Calculated properties

[r2SCAN] ZrCoBi [F-43m], +1.5% biaxial strain in the (110) plane (remark: doubtful): electron effective mass m* = 1.59 m_0